Rh3Zn2Ge (space group Cmmm) was studied in DFT (r2SCAN), where its states at the Fermi level equals 0.23 per eV per atom.
Within r2SCAN+rVV10, Ba2Pt (space group R-3m) is found to have a states at the Fermi level of 0.44 per eV per atom.
Within DFT (r2SCAN), Ti6PdN (space group P-1) is found to have a states at the Fermi level of 0.85 per eV per atom.
Within DFT (r2SCAN), Cu12Al3Ge (space group P4/mmm) is found to have a states at the Fermi level of 0.28 per eV per atom.